HSE06@PBE gives rock salt PbS a calculated direct band gap of 0.501 eV. Experiment gives it a smallest direct gap of 0.41 eV (rocksalt, 300 K).
PBEsol gives WSiC$_{2}$ (Pmn2$_{1}$, No. 31) a calculated E$_{g}$ of 0.00 eV.
PET-OMat-S (machine-learned potential) gives AgBeP (P4/nmm, No. 129) a cell volume per atom of 14.6 Å³ per atom.
HSEsol predicts that Ge$_{3}$BrI$_{5}$ (P3m1, No. 156) has a calculated widest band gap in the vicinity of the Fermi level of 2.266 eV and a calculated occupied-unoccupied gap of 2.266 eV.
LDA (VWN) gives MgCdTi$_{2}$O$_{6}$ (R3, No. 146) (remark: doubtful: it includes the strain energy of another functional's geometry) a ΔE$_{mix}$ vs. R3c CdTiO$_{3}$ and R3c MgTiO$_{3}$ of 11.40 meV per atom.
PBEsol predicts that a (100)-oriented surface of Mg$_{3}$Zn$_{2}$HgO$_{6}$ (C2, No. 5) (14.7 Å thick layer) has an E$_{vac}$ − E$_{VBM}$ of 5.90 eV.
WC gives the neutral oxygen vacancy (VO) (next to 2 Mg and 2 Mo) in Mg$_{2}$Mo$_{3}$O$_{8}$ (P6$_{3}$mc, No. 186) (26-atom supercell, referenced to the pure elements) (remark: doubtful: it includes the strain energy of another functional's geometry) a defect formation enthalpy ΔH$_{f}$ of 5.56 eV.
PET-OMat-S (machine-learned potential) predicts that a (11$\bar{2}$0)-oriented surface of CuPt-ordered InAlP$_{2}$ (R3m, No. 160) (8.1 Å thick layer) has an E$_{surf}$ of 0.67 J/m^2.
vdW-DF2 gives Se substituting for Sb (next to 1 Al and 3 In) in In2AlAsSb2 (P3m1) (1 in 8) (remark: doubtful) a density of states within about 0.4 eV of the Fermi energy of 0.132 states/eV per atom.
PBEsol predicts that a (010)-oriented surface of SiGe$_{2}$N$_{4}$ (P2$_{1}$/m, No. 11) (4.5 Å thick layer) has an E$_{vac}$ − E$_{VBM}$ of 6.03 eV.
PBEsol predicts that Y2ScInAlN5 (Imm2) (remark: doubtful: the cell and its end members may not have kept one structure) has a ΔE$_{mix}$ vs. Imm2 Sc$_{3}$InAlN$_{5}$ and Imm2 Y$_{3}$InAlN$_{5}$ of 8.686 meV per atom.
PBEsol predicts that the (001) surface of Fe2As (P4/nmm) (5.8 Å film) has an avg. NN distance r$_{NN}$ of 2.454 Å, a distance between the top and bottom atomic planes of the slab of 3.531 Å and a minimum atomic pair distance r$_{min}$ of 2.425 Å.